First-principles data

| compound | case | functional | remark | mean static electronic polarizability [Å³] |
|---|---|---|---|---|
| gaseous BMe3(OH2) | name: aquatrimethylboron | ωB97M-V without VV10//ωB97X-D3(BJ) | not checked against measurements | 9.60 |